Task: estimate the r2SCANh result for LiTlCl₂ (I4/mcm).
Answer: volume 24.1 Å³ per atom

Q: What does r²SCAN give for Th3As2 (Pnma) (no spin)?
A: The volume is 28.0 Å³ per atom.